compound  symmetry  case  theory  remark  result
montroydite (HgO)  -  under uniaxial strain of -1.6% in the [010] direction  HSE06+BSE  -  exciton binding energy (lowest direct state) 0.383 eV
CsHgN3O6  R3, no. 146  -1.5% (0001) biaxial strain  HSE06+BSE  -  exciton binding energy (lowest direct state) 1.925 eV; lowest optically allowed excitonic transition energy 2.917 eV
C3H6CrN2O6  P21/m, no. 11  -  G0W0+BSE  -  exciton binding energy (lowest direct state) 2.775 eV
ordered In0.5Al0.5Cl3  C2, no. 5  -  HSE06+BSE  -  exciton binding energy (lowest direct state) 1.296 eV; lowest optically allowed excitonic transition energy 4.292 eV; n(589 nm) with excitonic effects 1.930
LaAsO4  I41/amd  -  HSE06+BSE  doubtful  exciton binding energy (lowest direct state) 0.888 eV; n(589 nm) with excitonic effects 1.899
C10HgMn2O10  P-1  at 4.5 GPa  HSE06+BSE  -  exciton binding energy (lowest direct state) 1.007 eV; lowest optically allowed excitonic transition energy 3.328 eV; n(589 nm) with excitonic effects 2.309
ordered SiS1.5Se0.5  P-1, no. 2  P-1 ordered phase, 0% dissimilar pairs  HSE06+BSE  -  exciton binding energy (lowest direct state) 1.313 eV; n(589 nm) with excitonic effects 2.202
Mg2PN3  Cmc21  +2.4% biaxial strain in the (100) plane  HSE06+BSE  -  exciton binding energy (lowest direct state) 0.596 eV; lowest optically allowed excitonic transition energy 5.143 eV; n(589 nm) with excitonic effects 2.133